First-principles data

According to PBEsol, a niobium atom occupying a tantalum lattice site (site 3 of 3) in Ta5Mo4 [P-3m1] (1 in 20) has a substitution energy of 0.03 eV.
According to r2SCAN, a lutetium atom occupying a lanthanum lattice site in LaY3O6 [R3] (1 in 4) has a substitution energy of -0.21 eV.